Simulation summary

BaCuGe2 in R-3m, rhombohedral by MACE-MPA-0 (machine-learned potential) => ΔHf -0.33 eV atom⁻¹
ordered BiSeI0.5Cl0.5 in P3m1, trigonal by DFT (LDA) (remark: doubtful: it includes the strain energy of another functional's geometry) => ΔHf -0.70 eV atom⁻¹
Ti3Co2Si3 in Cmcm, orthorhombic by PET-OMat-S (machine-learned potential) => ΔHf -0.77 eV atom⁻¹
Ga2AlN2P in Imm2, orthorhombic by SCAN+rVV10 => ΔHf -0.64 eV atom⁻¹
Ni3ZnAl2 in P4/mmm, tetragonal by DFT (LDA) (remark: doubtful: it includes the strain energy of another functional's geometry) => ΔHf -0.57 eV atom⁻¹
Pb2HgZn2Te5 in R3m, rhombohedral by DFT-PBEsol => ΔHf -0.20 eV atom⁻¹
ZrRhPdPt in Pmmm, orthorhombic by RPA@PBEsol (remark: doubtful: it includes the strain energy of another functional's geometry) => ΔHf -0.90 eV atom⁻¹
KCl2 in C2/m, monoclinic by RPA@r²SCAN => ΔHf -1.50 eV atom⁻¹